With r²SCAN, we obtain for ordered Mg₂RhGa₀.₅Al₀.₅ (space group P-6m2) a plasma frequency of 5.56 eV, a rms Fermi velocity of 5.88 ×10⁵ m/s, a resistivity times mean free path of 10.7 ×10⁻¹⁶ Ω m², a lowest plasma frequency of 4.12 eV, a highest plasma frequency of 6.16 eV and a resistivity times mean free path along best axis of 9.25 ×10⁻¹⁶ Ω m².

Calculations on Mn₃Si (space group I4/mmm) with r²SCAN yield a plasma frequency of 3.78 eV, a rms Fermi velocity of 4.10 ×10⁵ m/s, a resistivity times mean free path of 14.7 ×10⁻¹⁶ Ω m², a lowest plasma frequency of 3.12 eV, a highest plasma frequency of 4.07 eV and a resistivity times mean free path along best axis of 12.2 ×10⁻¹⁶ Ω m².

With r²SCAN, we obtain for Sc₄Ru₂CuGa (space group R-3m) a plasma frequency of 4.50 eV, a rms Fermi velocity of 4.96 ×10⁵ m/s, a resistivity times mean free path of 12.8 ×10⁻¹⁶ Ω m², a lowest plasma frequency of 4.21 eV, a highest plasma frequency of 4.64 eV and a resistivity times mean free path along best axis of 12.1 ×10⁻¹⁶ Ω m².

Calculations on BaMg₂InSi (space group I4mm) with r²SCAN yield a plasma frequency of 3.66 eV, a rms Fermi velocity of 6.90 ×10⁵ m/s, a resistivity times mean free path of 26.5 ×10⁻¹⁶ Ω m², a lowest plasma frequency of 2.32 eV, a highest plasma frequency of 4.17 eV and a resistivity times mean free path along best axis of 20.9 ×10⁻¹⁶ Ω m².

With r²SCAN, we obtain for SrZn₃Ge₂ (space group C2/m) a plasma frequency of 2.95 eV, a rms Fermi velocity of 6.14 ×10⁵ m/s, a resistivity times mean free path of 37.8 ×10⁻¹⁶ Ω m², a lowest plasma frequency of 1.91 eV, a highest plasma frequency of 3.70 eV and a resistivity times mean free path along best axis of 26.0 ×10⁻¹⁶ Ω m².

With r2SCAN+rVV10, we obtain for NaTa₂Te₄ (space group C2/m) a plasma frequency of 1.93 eV, a rms Fermi velocity of 3.22 ×10⁵ m/s, a resistivity times mean free path of 44.5 ×10⁻¹⁶ Ω m², a lowest plasma frequency of 1.48 eV, a highest plasma frequency of 2.57 eV and a resistivity times mean free path along best axis of 28.4 ×10⁻¹⁶ Ω m².

With r²SCAN, we obtain for SrPd₃In₂ (space group P6₃/mmc) a plasma frequency of 5.54 eV, a rms Fermi velocity of 7.77 ×10⁵ m/s, a resistivity times mean free path of 13.1 ×10⁻¹⁶ Ω m², a lowest plasma frequency of 4.44 eV, a highest plasma frequency of 6.02 eV and a resistivity times mean free path along best axis of 11.0 ×10⁻¹⁶ Ω m².

Calculations on Y₂MnB₆ (space group Pbam) with r²SCAN yield a plasma frequency of 1.55 eV, a rms Fermi velocity of 2.24 ×10⁵ m/s, a resistivity times mean free path of 50.5 ×10⁻¹⁶ Ω m², a lowest plasma frequency of 1.19 eV, a highest plasma frequency of 1.88 eV and a resistivity times mean free path along best axis of 35.1 ×10⁻¹⁶ Ω m².

With r²SCAN, we obtain for Mg₂Ru₅SnSi₂ (space group P4/mbm) a plasma frequency of 3.68 eV, a rms Fermi velocity of 3.61 ×10⁵ m/s, a resistivity times mean free path of 16.2 ×10⁻¹⁶ Ω m², a lowest plasma frequency of 2.83 eV, a highest plasma frequency of 4.95 eV and a resistivity times mean free path along best axis of 9.38 ×10⁻¹⁶ Ω m².

With r²SCAN, we obtain for ScTi₃Sb₂ (space group I4mm) a plasma frequency of 2.34 eV, a rms Fermi velocity of 2.67 ×10⁵ m/s, a resistivity times mean free path of 26.7 ×10⁻¹⁶ Ω m², a lowest plasma frequency of 1.98 eV, a highest plasma frequency of 2.49 eV and a resistivity times mean free path along best axis of 24.9 ×10⁻¹⁶ Ω m².

With r²SCAN, we obtain for ZrV₂B₆ (space group P6/mmm) a plasma frequency of 3.88 eV, a rms Fermi velocity of 3.55 ×10⁵ m/s, a resistivity times mean free path of 12.7 ×10⁻¹⁶ Ω m², a lowest plasma frequency of 3.52 eV, a highest plasma frequency of 4.51 eV and a resistivity times mean free path along best axis of 9.11 ×10⁻¹⁶ Ω m².

Calculations on MgNbNi₄ (space group F-43m) with r²SCAN yield a plasma frequency of 3.22 eV, a rms Fermi velocity of 2.49 ×10⁵ m/s, a resistivity times mean free path of 12.4 ×10⁻¹⁶ Ω m² and a spin polarisation of current of 26 %.

With r²SCAN, we obtain for ScZn3 (space group Fm-3m) a plasma frequency of 5.88 eV, a rms Fermi velocity of 8.57 ×10⁵ m/s and a resistivity times mean free path of 12.3 ×10⁻¹⁶ Ω m².

Calculations on TaNi₉In₂ (space group P4/mmm) with r²SCAN yield a plasma frequency of 2.48 eV, a rms Fermi velocity of 2.24 ×10⁵ m/s, a resistivity times mean free path of 23.3 ×10⁻¹⁶ Ω m², a lowest plasma frequency of 2.06 eV, a highest plasma frequency of 2.67 eV and a resistivity times mean free path along best axis of 20.9 ×10⁻¹⁶ Ω m².

With r²SCAN, we obtain for Sc2Ti4Ni3N3 (space group C2/c) a plasma frequency of 1.82 eV, a rms Fermi velocity of 1.59 ×10⁵ m/s, a resistivity times mean free path of 25.8 ×10⁻¹⁶ Ω m², a lowest plasma frequency of 1.64 eV, a highest plasma frequency of 1.99 eV and a resistivity times mean free path along best axis of 22.4 ×10⁻¹⁶ Ω m².

Calculations on Hf₄NbIr₃ (space group I4/mmm) with r²SCAN yield a plasma frequency of 3.14 eV, a rms Fermi velocity of 3.96 ×10⁵ m/s, a resistivity times mean free path of 22.6 ×10⁻¹⁶ Ω m², a lowest plasma frequency of 2.57 eV, a highest plasma frequency of 3.39 eV and a resistivity times mean free path along best axis of 18.6 ×10⁻¹⁶ Ω m².